Calculated properties

## BaSrBi2S5 (Cm)
WC results
remark: doubtful: it includes the strain energy of another functional's geometry
energy relative to the composition-weighted average of Ba2Bi2S5 and Sr2Bi2S5 in their C2/m forms: 3.442 meV atom⁻¹